Calculated properties

Q: What does r²SCAN+D3(BJ) give for a neutral Ti-on-Te antisite (next to 3 Ti) in HfTiSe2Te2 (P3m1) (24-atom cell)?
A: The density of states N(E) averaged over approximately EF ± 0.4 eV is 0.644 states/eV per atom.

Q: What does r²SCAN give for orthorhombic C5 Mo2 Si3 (Imm2)?
A: The density of states N(E) averaged over approximately EF ± 0.4 eV is 0.301 states/eV per atom.

Task: estimate the GGA-PBE result for hafnium-site vanadium (next to 2 C and 1 N) in monoclinic C1 Hf2 N1 Ti2 (Pm) (12.5% V).
Answer: density of states N(E) averaged over approximately EF ± 0.4 eV 0.559 states/eV per atom

Task: estimate the GGA-PBEsol result for a neutral Ti vacancy in HfTiSi4 (Amm2) (30-atom cell).
Answer: density of states N(E) averaged over approximately EF ± 0.4 eV 0.247 states/eV per atom